AlNi6Cr (P4/mmm, no. 123) by PBEsol+SOC → magnetic moment per atom 0.14 Bohr magnetons per atom
VS3 (P-1, no. 2) by rVV10 → magnetic moment per atom 0.00 Bohr magnetons per atom
GaMo4Te4Se4 (F-43m, no. 216), +1.5% equibiaxial strain in (001) by r2SCAN → magnetic moment per atom 0.08 Bohr magnetons per atom
ReCl6 (P-31m) by BEEF-vdW → magnetic moment per atom 0.14 Bohr magnetons per atom
Co5MoWTa (Amm2, no. 38) by r2SCAN → magnetic moment per atom 0.47 Bohr magnetons per atom
FeMnGe (P63/mmc, no. 194), 3 GPa by OFR2 → magnetic moment per atom 0.90 Bohr magnetons per atom
Fe4CoAl5 (P4/mmm) by LDA → magnetic moment per atom 0.22 Bohr magnetons per atom
CrSrO2 (P4/mmm, no. 123), cell parameters taken from SrCuO2 by PBEsol+SOC → magnetic moment per atom 0.74 Bohr magnetons per atom
U2Pt2In (P4/mbm) by LDA (remark: not the ground state) → magnetic moment per atom 0.63 Bohr magnetons per atom
Pt2NiCo (Pmmm, no. 47), Pmmm-ordered, unlike-pair fraction 50% by PBEsol → magnetic moment per atom 0.81 Bohr magnetons per atom
Cu3AgRh2 (P4/mmm, no. 123) by AM05 → magnetic moment per atom 0.16 Bohr magnetons per atom
SnVW2S8 (Imm2, no. 44) by r2SCAN+D3(BJ) → magnetic moment per atom 0.10 Bohr magnetons per atom
CsNpAgS3 (Cmcm), +2.4% biaxial strain in the (001) plane by PBEsol → magnetic moment per atom 0.50 Bohr magnetons per atom
Fe2Ca3O5Cl2 (I4/mmm, no. 139) by WC → magnetic moment per atom 0.65 Bohr magnetons per atom
Fe2La2O3S2 (I4/mmm, no. 139), ε_[110] = -1.2%, uniaxial by r2SCAN → magnetic moment per atom 0.89 Bohr magnetons per atom
Pt4UB (P6/mmm, no. 191), +0.5% equibiaxial strain in (11-20) by PBEsol+SOC → magnetic moment per atom 0.28 Bohr magnetons per atom